Computed values

At the PET-MAD-S 1.6 (machine-learned potential) level, AgGa3As2Se2 (P-4m2, #115) (remark: without LO-TO splitting) shows a highest-frequency Γ mode without LO–TO splitting of 270 cm^-1.
At the PET-OMat-S (machine-learned potential) level, Ru2AgCu3 (Amm2) (at 3 GPa) (remark: without LO-TO splitting) shows a highest-frequency Γ mode without LO–TO splitting of 234 cm^-1.